Simulation summary

According to r2SCAN, the 119Sn Mössbauer spectrum of CaRuSn4 (space group I4/mcm, no. 140) has an isomer shift at Sn nuclei (CaSnO3 or SnO2 standard) of 2.19 mm/s, a quadrupole splitting (QS) at the Sn site of 1.04 mm/s, a main component V_zz of the EFG tensor at Sn of -11.1 ×10²¹ V/m² and a tin electric field gradient (EFG) asymmetry parameter of 0.92.
According to r²SCAN+rVV10, the 119Sn Mössbauer spectrum of Na2MgSn2Se6 (space group C2/m, no. 12) has an isomer shift at Sn nuclei (CaSnO3 or SnO2 standard) of 1.32 mm/s, a quadrupole splitting (QS) at the Sn site of -0.29 mm/s, a main component V_zz of the EFG tensor at Sn of 3.45 ×10²¹ V/m² and a tin electric field gradient (EFG) asymmetry parameter of 0.08.
According to r2SCAN, the 119Sn Mössbauer spectrum of ZrRhSn (space group P-62m) has an isomer shift at Sn nuclei (CaSnO3 or SnO2 standard) of 1.50 mm/s, a quadrupole splitting (QS) at the Sn site of 0.41 mm/s, a main component V_zz of the EFG tensor at Sn of -4.87 ×10²¹ V/m² and a tin electric field gradient (EFG) asymmetry parameter of 0.36.
According to r2SCAN, the 119Sn Mössbauer spectrum of Zr6ZnSn (space group Pm-3, no. 200) has an isomer shift at Sn nuclei (CaSnO3 or SnO2 standard) of 1.55 mm/s and a quadrupole splitting (QS) at the Sn site of 0.00 mm/s.
According to r²SCAN+rVV10, the 119Sn Mössbauer spectrum of Na2BeSnCl6 (space group R3, no. 146) has an isomer shift at Sn nuclei (CaSnO3 or SnO2 standard) of 3.68 mm/s, a quadrupole splitting (QS) at the Sn site of 0.91 mm/s, a main component V_zz of the EFG tensor at Sn of -10.9 ×10²¹ V/m² and a tin electric field gradient (EFG) asymmetry parameter of 0.00.
At the r²SCAN+rVV10 level, the 119Sn Mössbauer spectrum of Li2PbSnBr6 (space group R3, no. 146) shows an isomer shift at Sn nuclei (CaSnO3 or SnO2 standard) of 4.10 mm/s, a quadrupole splitting (QS) at the Sn site of 0.26 mm/s, a main component V_zz of the EFG tensor at Sn of -3.15 ×10²¹ V/m² and a tin electric field gradient (EFG) asymmetry parameter of 0.00.
At the r2SCAN level, the 119Sn Mössbauer spectrum of NaSrTlSn (space group F-43m, no. 216) shows an isomer shift at Sn nuclei (CaSnO3 or SnO2 standard) of 2.17 mm/s and a quadrupole splitting (QS) at the Sn site of 0.00 mm/s.
According to r2SCAN, the 119Sn Mössbauer spectrum of Cu2Mn3Sn(PO4)6 (space group P1) has an isomer shift at Sn nuclei (CaSnO3 or SnO2 standard) of -0.21 mm/s, a quadrupole splitting (QS) at the Sn site of 0.74 mm/s, a main component V_zz of the EFG tensor at Sn of -8.62 ×10²¹ V/m² and a tin electric field gradient (EFG) asymmetry parameter of 0.46.